DFT results

## Cs2AgAlCl6 (Fm-3m), neutral Cs vacancy, 40-atom cell
PBE+D3(BJ) results
remark: doubtful
net spin magnetic moment per cell: 0.997 Bohr magnetons

## LiNbS3 (11-20) surface (R3c), 12.6 Å thick film
GGA-PBE results
IP: 6.1 eV

## MnCo2Ge (Fm-3m), Ni substituting for Co, 25% Ni
GGA-PBE results
near-Fermi-level density of states (DOS, window half-width ≈ 0.4 eV): 0.528 states/eV per atom
net spin magnetic moment per cell: 10.26 Bohr magnetons
largest atomic spin magnetic moment: 3.230 Bohr magnetons

## CaMgH4 (P21/m), (100) surface, 17.3 Å film
GGA-PBE results
surface energy: 0.7 J/m^2

## CdGeN2 (P3m1), at a (0001) biaxial strain of +1%, indices referred to the ordered structure's axes
GGA-PBE results
remark: doubtful
near-Fermi-level density of states (DOS, window half-width ≈ 0.4 eV): 0.135 states/eV per atom

## Al2Cu (10-10) surface (P-3m1), 7.4 Å thick film
EAM (force field) results
surface energy: 1.2 J/m^2

## Ga3PAs2 (Imm2), (100) surface, 7.9 Å film
GGA-PBE results
IP: 5.1 eV

## ZrGeTe (P4/nmm), (100) surface, 15.5 Å film
GGA-PBEsol results
mean nearest-neighbour distance: 2.808 angstrom
separation of the film's two opposite outermost atomic planes: 13.80 angstrom
minimum interatomic distance: 2.642 angstrom

## Zr4As5P3 (Pm), Sb substitutional on As (Sb_As) (site 3 of 5), x_Sb = 20%
PW91 results
near-Fermi-level density of states (DOS, window half-width ≈ 0.4 eV): 0.192 states/eV per atom

## Ta4CP3 (Pm-3m)
DFT-LDA results
ρ_calc: 12.00 g/cm^3
mean nearest-neighbour distance: 2.429 angstrom
a-axis length: 4.859 angstrom
avg. distance from C to its 6 NNs: 2.429 angstrom
avg. distance from P to its 6 NNs: 2.429 angstrom

## LaCu2Si2 (I4/mmm)
SCAN results
near-Fermi-level density of states (DOS, window half-width ≈ 0.4 eV): 0.259 states/eV per atom

## MnP-type NiSi (001) surface, 14.0 Å thick film
GGA-PBE results
near-Fermi-level density of states (DOS, window half-width ≈ 0.2 eV): 0.432 states/eV per atom

## Pt2Al3 (10-10) surface (P-3m1), 14.6 Å thick film
PW91 results
near-Fermi-level density of states (DOS, window half-width ≈ 0.2 eV): 0.232 states/eV per atom

## ThSc3As4 (Pm-3m), neutral As vacancy (next to 4 Sc and 2 Th), 32-atom cell, from the pure elements
GGA-PBEsol results
energy of formation: 3.2 eV

## CdHg2S3 (Cmc21)
AM05 results
remark: doubtful: it includes the strain energy of another functional's geometry
formation energy: -0.3 eV atom⁻¹

## ZnO, (100)-cut slab, thickness ≈ 11 Å, Mg substituted for the outermost Zn
HSEsol results
IP: 6.4 eV

## KAlTi2O6 (110) surface (Amm2), 6.4 Å thick film
DFT-LDA results
conduction band minimum below the vacuum level: 3.6 eV

## InGa2Al2As5 (Cm), neutral vacancy on the Al sublattice (V_Al) (site 1 of 2), 30-atom supercell
GGA-PBEsol results
remark: doubtful: the moment doesn't fit the electron count, so bands are partly filled on this k-mesh
net spin magnetic moment per cell: 0.557 Bohr magnetons
largest atomic spin magnetic moment: 0.083 Bohr magnetons

## InAlN2 (Cm), P substitutional on N (P_N) (site 6 of 6), sublattice concentration 1/18
PBE0@PBE results
computed maximum bandgap in the neighbourhood of the Fermi energy: 2.318 eV
computed energy gap between occupied and unoccupied states: 2.318 eV
lab value: Al0.5In0.5N (alloy, wurtzite, P63mc): optical gap = 2.56 eV (film, sputtered on sapphire, degenerate n-type 10^20-10^21 cm-3, Burstein-Moss shifted)

## Cd5SSe2Te2 (R3m)
GGA-PBE results
remark: without LO-TO splitting
ω_max(Γ): 258 cm-1

## RuNiSi4, (101)-cut slab, approximately 13 Å thick, {111} in cubic notation
r²SCAN results
workfunction: 5.1 eV

## TiVGe2Si2 (F222), neutral Ge-on-Ti antisite (Ge_Ti), 36-atom supercell
r²SCAN results
near-Fermi-level density of states (DOS, window half-width ≈ 0.4 eV): 0.398 states/eV per atom

## rutile SnO2 (P42/mnm)
GGA-PBEsol results
computed Eg (direct): 0.593 eV
lab value: band gap = 3.6 eV (n-type)

## HfNiSi (I-4m2), neutral vacancy on the Ni sublattice (V_Ni), biaxially strained by -0.75% in the (001) plane (ordered-cell indices), supercell of 24 atoms, chemical potentials of the pure elements
PBE+rVV10L results
remark: doubtful: it includes the strain energy of another functional's geometry
energy of formation: 1.7 eV